First-principles data

DFT-r2SCAN gives magnesium atom replacing aluminum at the Σ3 [1-10](112) symmetric tilt grain boundary in IrAl of CsCl type (energetically preferred site, 0.88 nm² of boundary area per solute atom) a nearest Ir neighbor distance of the Mg solute of 2.65 Å, a nearest Al neighbor distance of the Mg solute of 3.01 Å, a Bader charge of the Mg solute of 1.64 e and a Mg solute Voronoi volume of 14.8 Å3.